Calculated properties

Ag at the Σ19 (116)[1-10] symmetric tilt grain boundary in bcc Mo, solute concentration at the boundary of 1 atom/0.61 nm² by r²SCAN (remark: not checked against measurements) -> E(solute at its most stable site on either fracture surface) − E(solute on a substitutional site in bulk Mo) -2.73 eV
clean Si(001)-2×1, reaction SiH2Cl2(g) → SiHCl2* + H* (dissociative adsorption; SiHCl2 goes to the As atom and H to the Si atom) at the two atoms of one dimer (bare Si and bare As), 2.36 nm² cell by transition-state theory on rev-vdW-DF2//r2SCAN+rVV10 (remark: r2SCAN+rVV10 missed its lab check on barriers) -> log₁₀ of the rate of crossing the barrier from the gas, per free site, in s⁻¹, at p = 1 Torr and T = 400 °C -0.8, log₁₀ of the rate of crossing the barrier from the gas, per free site, in s⁻¹, at p = 1 Torr and T = 600 °C -0.2, log₁₀ of the rate of crossing the barrier from the gas, per free site, in s⁻¹, at p = 1 Torr and T = 800 °C 0.2, log₁₀ of the rate of crossing the barrier from the gas, per free site, in s⁻¹, at p = 1 Torr and T = 1000 °C 0.5, log10 of the rate coefficient in s⁻¹ for crossing the barrier out of the adsorbed state at 400 °C 6.6, log10 of the rate coefficient in s⁻¹ for crossing the barrier out of the adsorbed state at 600 °C 7.8
tetragonal (P42/nmc) ZrO2 with Al on 3.12% of the cation sites and Ta on 3.12% of the cation sites, stress-free, one quasi-random Zr30AlTaO64 cell by r²SCAN (remark: not checked against measurements) -> tr(ε∞)/3 5.02
AlMe2Cl adsorbed on GaN(0001), with NH2 on three in four of the top Ga atoms and NH3 on the rest, undissociated, 0.95 molecules/nm² by rev-vdW-DF2//r2SCAN+rVV10 (remark: not checked against measurements; the slab has an unscreened polarization field; counts from the monomer, though the vapour can be largely dimers) -> adsorption energy E_ads (negative = exothermic) -1.15 eV
reaction Ru(C6H6)(chd)* → Ru(cyclo[CCHCHCHCHCH])(chd)* + H* on Ru(0001) precovered with 2.5 CN per nm², 1.59 nm² cell, chd: 1,3-cyclohexadiene by rev-vdW-DF2 (remark: this method missed its lab check on clean surfaces' barriers) -> barrier height from the adsorbed reactant to the transition state 0.76 eV, reverse activation barrier from the separately adsorbed products 3.59 eV
bare Rh(111), C atom (in C6H18HfN3; bonded to 3 H and N; C-N 1.45 Å) of the adsorbed product of the step Hf(NMe2)4 → Hf(NMe2)3* + NMe2*, coverage 1.01 per nm² by PBEsol ΔSCF on r2SCAN+rVV10 geometries (remark: its lab check passed, but had no case like this; the product may have lower forms; the hole is probably overscreened in this small cell) -> C 1s core-level binding energy relative to EF (calibrated against one experimental peak) 285.52 eV
chlorine–vanadium neutral-atom pair in isolation, lowest-energy electronic solution found by scalar-relativistic r2SCAN -> energy of the HOMO with the atoms 1.1 Å apart -4.43 eV, energy of the HOMO with the atoms 1.2 Å apart -3.94 eV, energy of the HOMO with the atoms 1.3 Å apart -3.69 eV, energy of the HOMO with the atoms 1.4 Å apart -3.71 eV, energy of the HOMO with the atoms 1.5 Å apart -3.27 eV, energy of the HOMO with the atoms 1.6 Å apart -3.42 eV
HCl adsorbed on an amorphous Si₂N₂O surface terminated with 1.7 NH₂, 3.4 OH and 3.4 NH groups per nm², coverage 0.85 per nm², reacted: split into Cl (unbound) and H (on N), 1 Cl-H bond opened by HSE06-D3//r2SCAN+rVV10 (remark: not checked against measurements; one small patch, and a learned potential made the glass; the surface is metastable, as it has a lower form; other products may be lower) -> energy of reactive adsorption from the gas phase, negative for exothermic adsorption -1.05 eV
α-In₂Se₃ monolayer, at -2% biaxial strain, uniform polarization reversal at fixed lattice, starting with the fourfold metal below and sixfold above, s is the path length over all atoms by r2SCAN+rVV10 (remark: not checked against measurements) -> electrostatic potential step ΔV at path length s = 2.94 Å (upper minus lower vacuum) -0.08 V, electrostatic potential step ΔV at path length s = 3.38 Å (upper minus lower vacuum) 0.40 V, electrostatic potential step ΔV at path length s = 3.79 Å (upper minus lower vacuum) 0.78 V, electrostatic potential step ΔV at path length s = 4.25 Å (upper minus lower vacuum) 1.07 V, electrostatic potential step ΔV at path length s = 4.66 Å (upper minus lower vacuum) 1.26 V, electrostatic potential step ΔV at path length s = 5.07 Å (upper minus lower vacuum) 1.36 V
Si(100)-(2×1), with one Cl on each dimer atom, band of the Si-Cl stretch of Cl bonded to Si (mixed with the motion of the slab's own bonds; the higher in wavenumber of 2 such; one mode per cell), 1.2 nm² cell by r2SCAN+rVV10 -> harmonic frequency ω 589 cm^-1
gaseous SnH3(OH)⁻, doublet, anion of: trihydrido(hydroxo)tin by ωB97X-D3(BJ) (remark: the ion is at best metastable) -> zero-point energy 0.800 eV, lowest harmonic frequency 117 cm^-1, maximum harmonic vibrational wavenumber 3858 cm^-1
initially clean a-InGaZnO₄ after O → 2 F exchange at 1.7 O sites per nm², reaction O(surface) + 2 HF(g) → 2 F(surface) + H2O(g), cell area 1.16 nm² by r2SCAN+rVV10 (remark: not checked against measurements; one patch of a glass that a learned potential made) -> ΔEr averaged over coverage from 0 to this value -2.13 eV, ΔEr averaged over the coverage interval starting at 0.9 nm⁻² and ending at this coverage -2.06 eV
clean monoclinic HfO₂(-111) slab, surface Hf atom (bonded to 6 O, and to F of the adsorbate; 1.0 Å below the adsorbate-free surface's top heavy atom; one of 2 alike) beside the adsorbed product of the step MoF6 → MoF5* + F*, adsorbate coverage of 0.76 per nm² by r2SCAN ΔSCF on r2SCAN+rVV10 geometries (remark: its lab check passed, but had no case like this; its calibration, in a metal, may not carry over; the product may have lower forms; less sure for a transition metal in a compound) -> Hf 4f7/2 XPS binding energy referred to the vacuum level of the surface before adsorption and calibrated to a single measured peak 22.02 eV
yuanjiangite (SnAu) by RPBE (remark: not checked against measurements) -> G/A (ballistic) across (0001) 0.642 ×10¹⁵ S/m², G/A (ballistic) across (10-10) 0.677 ×10¹⁵ S/m², G/A (ballistic) across (11-20) 0.691 ×10¹⁵ S/m², G/A (ballistic) across (10-11) 0.647 ×10¹⁵ S/m², ballistic conductance per area, mean over all planes 0.651 ×10¹⁵ S/m²
dried amorphous SiO2, with strained, exposed Si and 1.4 free OH per nm², Mo atom (in C6H18MoN3; bonded to 3 N, and to 3 O of the surface) of reacted Mo(NMe2)4 (split into C6H18MoN3 (on O) and C2H6N (on Si)), coverage 0.69 per nm² by HSE06 ΔSCF on r2SCAN+rVV10 geometries (remark: its lab check passed, but had no case like this; one small patch, and a learned potential made the glass; the surface is metastable, as it has a lower form; its calibration, in a metal, may not carry over; other products may be lower; less sure for a transition metal in a compound) -> Mo 3d5/2 XPS binding energy referred to the vacuum level of the surface before adsorption and calibrated to a single measured peak 234.67 eV
substrate-free ZrO₂ film 6 cation layers thick, cut parallel to the (100) plane of the monoclinic P21/c crystal, NH groups replacing surface oxygen one for one, 2 per 28 Å² on each face by r2SCAN+rVV10 (remark: not checked against measurements; sensitive to the arrangement of H; the k-mesh can miss a band edge) -> depth of the bulk conduction band minimum below the mean vacuum level of the two faces 2.01 eV
hydroxylated bixbyite-phase In₂O₃(111) with 3.4 × 10¹⁴ bridging OH per cm², band of the O-H stretch of OH bonded to Hf and In (one mode per cell) at the reacting site after the step O-H* + HfCl4 → O-HfCl3* + HCl, simulation cell of 1.8 nm² by PBEsol (remark: the product may have lower forms) -> ⟨d⟩ of the stretching bonds 0.978 Å
gas-phase reaction MoCl5(OH) → MoCl5 + OH by a collision-limit estimate on ωB97M(2)//PBE0-D3(BJ) (remark: not checked against measurements) -> log10 of an upper bound on the high-pressure rate constant in s⁻¹ at 200 °C -4.5, log10 of an upper bound on the high-pressure rate constant in s⁻¹ at 300 °C -0.7, log10 of an upper bound on the high-pressure rate constant in s⁻¹ at 400 °C 2.0
isolated Mo adatom on Co(0001) under 3% biaxial tensile strain by transition-state theory on r2SCAN+rVV10 with RPBE's prefactor (remark: not checked against measurements; functionals disagree on its spin) -> per-path rate constant for hopping in the lowest-barrier direction at 25 °C 7.6e+07 s⁻¹, per-path rate constant for hopping in the lowest-barrier direction at 100 °C 6.6e+08 s⁻¹, per-path rate constant for hopping in the lowest-barrier direction at 250 °C 7.6e+09 s⁻¹, per-path rate constant for hopping in the lowest-barrier direction at 400 °C 3e+10 s⁻¹
nickel–tantalum neutral-atom pair in isolation, spin treatment: unrestricted, state: lowest found by scalar-relativistic r2SCAN -> net number of unpaired electrons at 0.35 Å 3, net number of unpaired electrons at 0.4 Å 3, net number of unpaired electrons at 0.45 Å 3, net number of unpaired electrons at 0.5 Å 3, net number of unpaired electrons at 0.6 Å 5, net number of unpaired electrons at 0.7 Å 5
5-layer WS₂ with AbA CaC AbA CaC AbA stacking, atomic planes listed from the bottom, A/B/C for anions and a/b/c for cations by LDA (remark: not checked against measurements; the LDA lacks long-range dispersion) -> areal binding energy per interlayer interface 12.09 meV/Å^2
monoclinic Al₃YN₄ (Cm, no. 8), substitutional iron on the aluminum site, ordered-alloy cell, site 2a, N coordination number 4, mean interatomic distance to these N atoms 1.96 Å by r²SCAN -> shortest Fe–N bond length, q = 0 1.98 Å, displacement of Fe from the lattice site in charge state 0 0.01 Å, shortest Fe–N bond length, q = -1 1.97 Å, displacement of Fe from the lattice site in charge state -1 0.48 Å
bilayer of a-Al₂O₃ on top of a-InGa₃Zn₂O₈, Al atom (bonded to 5 O at 1.75 to 2.07 Å; 2.2 Å from the defect's centre; 2.9 Å into the amorphous Al2O3 from the interface) at an O vacancy (charge +2; 5.2 Å into the amorphous Al2O3 from the interface) in a stack by PBEsol ΔSCF on HSE06 geometries (remark: atoms' shifts narrowly missed their lab check; one small model of the interface; the frozen core made Al's shifts 12% off in test molecules) -> Al 2p core-level shift relative to the same atom in the defect-free structure 0.87 eV, Al 2p ΔBE, initial-state part (with defect minus without, same atom) 0.89 eV, Al 2p ΔBE, final-state part (with defect minus without, same atom) -0.02 eV
orthorhombic GaPd₂La (Pnma, no. 62), r²SCAN geometry, cell setting with c < b < a by r2SCAN with spin–orbit coupling -> G/A (ballistic) across (111) 0.299 ×10¹⁵ S/m²
zinc-blende InP (F-43m), B on In's site, neutral, 1e20 defects/cm³ by HSE06 (partly with r2SCAN force constants) + T-matrix and Boltzmann transport (remark: the same calculation in r2SCAN missed its lab check) -> κ_lat at 300 K with the defects modeled as pure mass disorder 36.7 W/mK, LTC at 300 K with the defect modelled solely by changes in interatomic force constants 36.5 W/mK
amorphous In-Ga-Zn oxide (In:Ga:Zn = 2:1:1), Ga atom (with a share of the trapped electrons; neighbours O at 1.88, 1.92 and 1.98 Å; nearest metal In at 2.69 Å; 1.51 Å from the defect) at an O vacancy (charge 0; the missing O was bonded to 1 In, 1 Ga and 1 Zn; nearest metals Ga at 1.5 Å, In at 1.9 Å, Zn at 2.5 Å, Ga at 3.4 Å and Zn at 3.5 Å) by HSE06 ΔSCF on r2SCAN geometries (remark: not checked against measurements; a learned potential made the glass) -> XPS chemical shift ΔEb of the Ga 2p level relative to its mean in the defect-free film -0.43 eV
amorphous indium gallium oxide with an atomic In:Ga ratio of 2:1, O atom (bonded to 2 In and 2 Ga at 1.84 to 2.59 Å), pristine, quenched model 2 by r²SCAN (remark: such values missed their lab check; a learned potential made the glass) -> nuclear quadrupole coupling constant C_Q of ¹⁷O 4.00 MHz, quadrupole asymmetry parameter η 0.61
individual Cu adatom on Cu(111) with a 25% monolayer coverage of Cl by PBEsol (remark: not checked against measurements; the added element's arrangement is assumed) -> lowest hopping diffusion barrier 0.253 eV
amorphous indium gallium oxide with an atomic In:Ga ratio of 1:1, O atom (neighbours Ga at 1.82 Å (which has 5 O), In at 2.04 Å (6 O), In at 2.13 Å (6 O)), quenched sample #2, defects: none, rearranged to lower energy, broadening: 1 eV, energy calibration: measured ZnO peak by LAK with a full core hole on r2SCAN geometries (remark: not checked against measurements; a learned potential made the glass) -> peak absorption cross section at the oxygen K edge (1st peak out of 3) 0.92 Mb, O K-edge XAS intensity at the top of peak 2 of 3 (as a cross section) 1.01 Mb, absolute height of the 3rd of 3 oxygen K-edge absorption peaks 0.41 Mb
gas-phase dissociation HfMeF2 → HfF2 + CH3 by B2GP-PLYP-D3(BJ)//ωB97X-D3(BJ) (remark: not checked against measurements; the spin-orbit correction may lower a closed shell slightly too much) -> bond dissociation energy at 0 K 2.98 eV
interstitial O₂ molecule in a-InGaZnO of composition In:Ga:Zn = 3:2:1, cavity-adjacent position occupied in the 0 charge state by spin-triplet O₂, both O atoms uncoordinated by metal by HSE06 (remark: a learned potential made the glass; not checked against measurements, and a related check on crystals missed; one site in one model; includes a lasting rearrangement of the glass) -> defect correlation energy U_eff -0.52 eV
wurtzite AlN with Ca on 25% of the cation sites and Zr on 25% of the cation sites, stress-free, one quasi-random Al24Ca12Zr12N48 cell, single domain by PBEsol (remark: the same calculation in r2SCAN+rVV10 missed its lab check) -> piezoelectric strain coefficient d33 52.9 pm/V, piezoelectric strain coefficient d31 -17.7 pm/V, piezoelectric strain coefficient d15 -4.1 pm/V, film piezoelectric modulus d33,f under substrate clamping, along c 23.91 pm/V